Simulation summary

mBJ predicts that rhombohedral ZnCSe3 (R-3c) has a hole mass (harmonic mean over directions) of 0.582 m_e.
LDA predicts that Ta (Im-3m) has a density of states within about 0.4 eV of the Fermi level of 1.244 states/eV per atom.